Calculated properties

Task: estimate the HSE06 result for rhombohedral BiFeO₃ ((101̄0)-plane biaxial strain: +1%).
Answer: net magnetic moment μ 0.00 μB/atom
As measured, BiFeO3 (perovskite) has a saturation moment per atom of 0.01 μB (in a saturating field, 5 K, weak ferromagnetism of canted antiferromagnet, epitaxial film, SQUID magnetometry).

Q: What does r2SCAN give for Sc3In3AlN7 (space group R3m)?
A: The direction-averaged hole mass m_h (harmonic mean) is 0.543 mₑ.